Calculated properties

* pristine Pd(111), surface Pd atom (bonded to 9 Pd, and to O of the adsorbate; 0.1 Å above the adsorbate-free surface's top heavy atom; one of 3 alike) beside intact adsorbed RuO4, adsorption density 0.95 nm⁻²: r²SCAN+rVV10 lower end of the Pd–Pd bond-length range 2.74 Å, longest Pd-Pd bond distance 2.82 Å, d(Pd–O_ads) 2.04 Å